DFT results

rutile MgF2 (space group P42/mnm); r2SCAN (remark: doubtful: it includes the strain energy of another functional's geometry); energy per atom referenced to the Pa-3 structure -56.25 meV/atom